According to spin-polarised G0W0@HSE06, CoMnO$_{6}$Tl$_{2}$ (space group P2$_{1}$/c) (start: HSE06) has an energy of the lowest unoccupied d state relative to the CBM (G0W0 on HSE06) of 1.27 eV.